{"compound": "Co5AuS8", "space_group": "F-43m", "method": "r2SCAN", "mean Bader charge (Co) [e]": 0.80, "mean Bader charge (Au) [e]": 0.24, "mean Bader charge (S) [e]": -0.53}
{"compound": "Rh2Pt8Sb", "space_group": "C2/m", "method": "r2SCAN", "mean Bader charge (Rh) [e]": 0.26, "mean Bader charge (Pt) [e]": -0.20, "mean Bader charge (Sb) [e]": 1.08}
{"compound": "Zr6FeSb2", "space_group": "P-62m", "method": "r2SCAN", "mean Bader charge (Zr) [e]": 0.97, "mean Bader charge (Fe) [e]": -2.13, "mean Bader charge (Sb) [e]": -1.84}
{"compound": "Sr3Al4Sn2", "space_group": "P-62m", "method": "r2SCAN", "mean Bader charge (Sr) [e]": 1.29, "mean Bader charge (Al) [e]": -0.20, "mean Bader charge (Sn) [e]": -1.53}
{"compound": "La2Rh4Bi3", "space_group": "Cmce", "method": "r2SCAN", "mean Bader charge (La) [e]": 1.46, "mean Bader charge (Rh) [e]": -0.74, "mean Bader charge (Bi) [e]": 0.01}
{"compound": "Pd8InBi2", "space_group": "Immm", "method": "r2SCAN", "mean Bader charge (Pd) [e]": -0.25, "mean Bader charge (In) [e]": 0.83, "mean Bader charge (Bi) [e]": 0.59}
{"compound": "NpB12H12", "space_group": "P1", "method": "r2SCAN", "mean Bader charge (Np) [e]": 1.64, "mean Bader charge (B) [e]": 0.49, "mean Bader charge (H) [e]": -0.63}
{"compound": "ScTe2", "space_group": "Cmcm", "method": "r2SCAN+rVV10", "mean Bader charge (Sc) [e]": 1.68, "mean Bader charge (Te) [e]": -0.84}
{"compound": "Ba2PtIn6", "space_group": "P-3m1", "method": "r2SCAN", "mean Bader charge (Ba) [e]": 1.14, "mean Bader charge (Pt) [e]": -1.31, "mean Bader charge (In) [e]": -0.16}
{"compound": "Cu3Mn(PO4)4", "space_group": "Pm", "method": "r2SCAN+U", "mean Bader charge (Cu) [e]": 1.40, "mean Bader charge (Mn) [e]": 1.97, "mean Bader charge (P) [e]": 3.87, "mean Bader charge (O) [e]": -1.35}
{"compound": "NiIr2Ga3", "space_group": "P-3m1", "method": "r2SCAN", "mean Bader charge (Ni) [e]": -0.05, "mean Bader charge (Ir) [e]": -1.09, "mean Bader charge (Ga) [e]": 0.74}
{"compound": "MoPdP2", "space_group": "P63/mmc", "method": "r2SCAN", "mean Bader charge (Mo) [e]": 0.97, "mean Bader charge (Pd) [e]": 0.05, "mean Bader charge (P) [e]": -0.51}